Computed values

r²SCAN+rVV10 gives 3-hexyne adsorbed on Ru(0001), with a full layer of H in fcc hollows (molecular adsorption, coverage 0.99 nm⁻²) (remark: at best metastable, as a reacted form is lower in r2SCAN+rVV10; a bond of the surface opens) a shortest bond from adsorbate C to surface Ru of 2.07 Å, a shortest bond from adsorbate C to surface H of 1.13 Å and a largest change in C-C bond length on adsorption of 0.195 Å.